Simulation summary

wurtzite CdS (P63mc)
functional: PBE
computed E_gap: 1.1 eV
measured: band gap 2.42 eV (wurtzite, at Γ)